DFT results

V2AlB2 (Cmmm, orthorhombic), with the lattice vectors of Mn2AlB2 by v2-sregTM => net magnetic moment μ 0.15 Bohr magnetons per atom
ordered Hf0.5Ti2.5Si2 (P4/m, tetragonal) by PBEsol => volume 15.3 A^3/atom
In3Al2N4As (Imm2) by PBEsol => volume 15.3 A^3/atom
Au3Sb (Pm-3m, cubic) by r²SCAN => bulk modulus 119 GPa
Rb2NaAuH6 (I4/mmm) by HSE06 => calculated energy band gap 2.82 eV
Mg5Y (P6/mmm) by r²SCAN => calculated energy band gap 0.00 eV
Sb2RuTiO6 (C2/m, monoclinic) by r²SCAN => average distance from the Sb site to its 9 nearest neighbors 2.632 Å
In3Al2N3P2 (Cm, monoclinic) by PBEsol => formation enthalpy -0.35 eV per atom
FeNi2S4 (C2/m, monoclinic) by SevenNet-l3i5 (machine-learned potential) (remark: doubtful: the cell is unstable against strain in DFT) => arithmetic mean of the Voigt and Reuss shear moduli 26.71 GPa, isotropic Young's modulus in the Voigt–Reuss–Hill (VRH) scheme 73.38 GPa, Hill-averaged Poisson ratio 0.374, polycrystalline longitudinal elastic wave velocity v_l 5.079 km s⁻¹, S-wave velocity of the polycrystalline material 2.280 km s⁻¹, Debye temperature Θ_D from the average sound velocity 318.3 K
LiAg3HfTe4 (P-43m) by HSE06 => calculated direct gap E_g,dir 2.853 eV, direction-averaged hole mass m_h (harmonic mean) 0.469 m_e
CaMgGe2P4 (I-4, tetragonal) by PET-MAD-S 1.6+D3(BJ) (machine-learned potential) => formation enthalpy -0.48 eV per atom
H3Se2 (P1, triclinic) by HSE06+D3(BJ) => formation enthalpy 0.00 eV per atom
Ti3Co4 (I4/mmm, tetragonal) by EAM (force field) (remark: without LO-TO splitting) => highest-frequency Γ mode without LO–TO splitting 288 cm⁻¹
MnP-type PdSi (Pnma) by r²SCAN => bulk modulus 163 GPa
In4Ga2P3As3 (P-4m2, tetragonal) by PBEsol (remark: doubtful: the gap is so narrow that the bands may be inverted) => effective mass of electrons 0.02 m_e
YAlO2S (P4mm, tetragonal), -3.6% biaxial strain parallel to (001) by HSE06 => calculated direct gap E_g,dir 4.567 eV, 50th-percentile optical transition energy 9.670 eV, energy relative to the unstrained structure 42.38 meV/atom, average in-plane stress (σ_xx + σ_yy)/2 (tensile > 0) -13.54 GPa